{"formula": "BaCuSn2", "sg": "Cmcm", "xc": "DFT (r2SCAN)", "D(E) averaged from about 0.2 eV below to about 0.2 eV above EF [states/eV per atom]": 0.401}
{"formula": "HfFePtAl", "sg": "F-43m", "case": "(110) surface, d_slab = 8.7 Å", "xc": "DFT (PBEsol)", "D(E) averaged from about 0.2 eV below to about 0.2 eV above EF [states/eV per atom]": 0.750, "DOS spin polarization near EF [%]": -13.50, "maximum local spin moment [μ_B]": 1.619}
{"formula": "ordered Zr0.5Ti0.5As", "sg": "P63mc", "xc": "DFT (r2SCAN)", "D(E) averaged from about 0.2 eV below to about 0.2 eV above EF [states/eV per atom]": 0.398}
{"formula": "TiNb2Ge2", "sg": "P4/mbm", "xc": "DFT (PBEsol)", "D(E) averaged from about 0.2 eV below to about 0.2 eV above EF [states/eV per atom]": 0.346}
{"formula": "diyttrium carbide", "sg": "P-3m1", "case": "(11-20) surface, d_slab = 5.3 Å", "xc": "DFT (r2SCAN)", "D(E) averaged from about 0.2 eV below to about 0.2 eV above EF [states/eV per atom]": 0.744}
{"formula": "AgIn", "sg": "P6/mmm", "case": "(10-10) surface, d_slab = 8.2 Å", "xc": "hybrid DFT (HSE06)", "remark": "doubtful", "D(E) averaged from about 0.2 eV below to about 0.2 eV above EF [states/eV per atom]": 0.284}
{"formula": "Zr6PdIn", "sg": "I4/mmm", "case": "(100) surface, d_slab = 6.6 Å", "xc": "WC", "D(E) averaged from about 0.2 eV below to about 0.2 eV above EF [states/eV per atom]": 1.607}
{"formula": "LaRhPdSi2", "sg": "I-4m2", "xc": "AM05", "D(E) averaged from about 0.2 eV below to about 0.2 eV above EF [states/eV per atom]": 0.817}
{"formula": "Ca3Mg2In2", "case": "(001)-oriented film, film thickness ~10 Å, plane indexed on the ordered lattice, Ba replacing the outermost Ca atoms", "xc": "DFT (LDA)", "D(E) averaged from about 0.2 eV below to about 0.2 eV above EF [states/eV per atom]": 0.588}
{"formula": "Ta3NbC", "sg": "C2/m", "case": "(110) surface, d_slab = 9.4 Å", "xc": "r²SCAN+SOC", "D(E) averaged from about 0.2 eV below to about 0.2 eV above EF [states/eV per atom]": 0.826}
{"formula": "BaPd4Ge4", "sg": "I4/m", "case": "(001) surface, d_slab = 4.8 Å", "xc": "WC", "D(E) averaged from about 0.2 eV below to about 0.2 eV above EF [states/eV per atom]": 0.211}
{"formula": "Ca5PdAu4", "case": "(110) film, about 8 Å thick, with Ag for the outermost Au", "xc": "hybrid DFT (HSE06)", "D(E) averaged from about 0.2 eV below to about 0.2 eV above EF [states/eV per atom]": 0.475}
{"formula": "Ir3Zn", "sg": "I4/mmm", "case": "(100) surface, d_slab = 9.6 Å", "xc": "DFT (r2SCAN)", "D(E) averaged from about 0.2 eV below to about 0.2 eV above EF [states/eV per atom]": 0.921}
{"formula": "Y2CuAl3", "sg": "P3m1", "case": "(11-20) surface, d_slab = 8.9 Å", "xc": "DFT (r2SCAN)", "D(E) averaged from about 0.2 eV below to about 0.2 eV above EF [states/eV per atom]": 0.660}
{"formula": "Ta4Ir5Zn", "sg": "P4/mmm", "case": "(101) surface, 11.4 Å film", "xc": "vdW-DF", "D(E) averaged from about 0.2 eV below to about 0.2 eV above EF [states/eV per atom]": 0.749}
{"formula": "CaC6", "sg": "R-3m", "case": "(10-10) surface, d_slab = 6.2 Å", "xc": "r²SCAN+D3(BJ)", "remark": "doubtful", "D(E) averaged from about 0.2 eV below to about 0.2 eV above EF [states/eV per atom]": 0.234}
{"formula": "Cr2ZrS4", "case": "(001)-oriented film, film thickness ~11 Å, plane indexed on the ordered lattice, O replacing the outermost S atoms", "xc": "PBEsol+SOC", "D(E) averaged from about 0.2 eV below to about 0.2 eV above EF [states/eV per atom]": 0.363, "maximum local spin moment [μ_B]": 2.669, "maximum on-site orbital magnetic moment (absolute value) [μ_B]": 0.015}
{"formula": "MoRuAl", "sg": "I4mm", "case": "(110) surface, d_slab = 8.3 Å", "xc": "BEEF-vdW", "D(E) averaged from about 0.2 eV below to about 0.2 eV above EF [states/eV per atom]": 0.606}
{"formula": "MnAu2Ga", "sg": "Fm-3m", "case": "(110) surface, d_slab = 8.9 Å", "xc": "DFT (r2SCAN)", "D(E) averaged from about 0.2 eV below to about 0.2 eV above EF [states/eV per atom]": 0.374, "DOS spin polarization near EF [%]": -30.42, "maximum local spin moment [μ_B]": 4.479}
{"formula": "HfZrAsP", "sg": "P-6m2", "case": "(11-20) surface, 9.2 Å film", "xc": "hybrid DFT (HSE06)", "D(E) averaged from about 0.2 eV below to about 0.2 eV above EF [states/eV per atom]": 0.323}
{"formula": "FePt4", "sg": "I4/m", "xc": "DFT (PBEsol)", "D(E) averaged from about 0.2 eV below to about 0.2 eV above EF [states/eV per atom]": 1.297, "DOS spin polarization near EF [%]": -12.66, "Hill shear modulus [GPa]": 86.07, "VRH Young's modulus [GPa]": 232.5, "elastic stiffness constant C11 [GPa]": 359.4, "elastic stiffness constant C12 [GPa]": 197.1}
{"formula": "Cu3Al", "sg": "P3m1", "case": "(11-20) surface, d_slab = 4.0 Å", "xc": "DFT (r2SCAN)", "D(E) averaged from about 0.2 eV below to about 0.2 eV above EF [states/eV per atom]": 0.461}
{"formula": "ordered Ba0.5Ca0.5", "sg": "P4/nmm", "case": "(101) surface, d_slab = 8.3 Å", "xc": "vdW-DF3-opt2", "D(E) averaged from about 0.2 eV below to about 0.2 eV above EF [states/eV per atom]": 1.732}
{"formula": "TiRhPtZn", "sg": "I-4m2", "case": "(100) surface, 8.0 Å film", "xc": "AM05", "D(E) averaged from about 0.2 eV below to about 0.2 eV above EF [states/eV per atom]": 0.758}
{"formula": "NiCu3", "sg": "P-6m2", "case": "(11-20) surface, d_slab = 3.7 Å", "xc": "DFT (r2SCAN)", "D(E) averaged from about 0.2 eV below to about 0.2 eV above EF [states/eV per atom]": 0.491, "DOS spin polarization near EF [%]": -35.71, "maximum local spin moment [μ_B]": 0.754}
{"formula": "Sc2PdCu2", "sg": "I4/mmm", "xc": "DFT (r2SCAN)", "D(E) averaged from about 0.2 eV below to about 0.2 eV above EF [states/eV per atom]": 0.411}
{"formula": "Nb4Ru5Zn", "sg": "P4/mmm", "case": "(110) surface, d_slab = 6.7 Å", "xc": "vdW-DF2", "D(E) averaged from about 0.2 eV below to about 0.2 eV above EF [states/eV per atom]": 0.761}
{"formula": "Ca4SnP", "sg": "P4/mmm", "case": "(101) surface, d_slab = 16.4 Å", "xc": "DFT (r2SCAN)", "D(E) averaged from about 0.2 eV below to about 0.2 eV above EF [states/eV per atom]": 0.372}
{"formula": "Hf2CoAu", "sg": "P21/m", "xc": "rMS-RPBEl", "D(E) averaged from about 0.2 eV below to about 0.2 eV above EF [states/eV per atom]": 0.571}
{"formula": "YbPdZn", "case": "(001) film, about 8 Å thick", "xc": "rev-vdW-DF2", "D(E) averaged from about 0.2 eV below to about 0.2 eV above EF [states/eV per atom]": 0.480}
{"formula": "Nb6Mn5Ru", "sg": "Immm", "case": "(001) surface, d_slab = 19.4 Å", "xc": "DFT (PBEsol)", "D(E) averaged from about 0.2 eV below to about 0.2 eV above EF [states/eV per atom]": 0.579}
{"formula": "SmAuBi2", "sg": "P4/nmm", "case": "(100) surface, d_slab = 4.6 Å", "xc": "DFT (PBEsol)", "D(E) averaged from about 0.2 eV below to about 0.2 eV above EF [states/eV per atom]": 2.659, "DOS spin polarization near EF [%]": 87.71, "maximum local spin moment [μ_B]": 5.489}